First-principles data

compound; system; functional; remark; base-10 logarithm of the reverse rate constant (s⁻¹) including zero-point energy at 125 °C; base-10 logarithm of the reverse rate constant (s⁻¹) including zero-point energy at 400 °C
near-interface Si dangling-bond defect backed by one N and two C at nitrided SiO₂ on 4H-SiC(11-20); 0.6 Å into the 4H-SiC from interface 1, total charge 0, reaction: Si-H + H′2 → Si-H′ + HH′; HISS + transition-state theory with a kT/h prefactor; "one path at one site in one model; an end point may not be fully relaxed; the same calculation in HSE06 missed its lab check"; -11.5; -1.3
oxygen vacancy (V_O) close to the interface between amorphous SiO₂ and amorphous InGaZnO₄; 1.6 Å into the amorphous SiO2 from interface 1, total charge +2, reaction: H in the O vacancy + H on a nearby anion → the vacancy + H2; HSE06 + transition-state theory with a kT/h prefactor; "one path at one site in one model; an end point may not be fully relaxed; may include a change elsewhere in the stack; more than one step, with one saddle converged; not checked against measurements"; 10.0; 11.4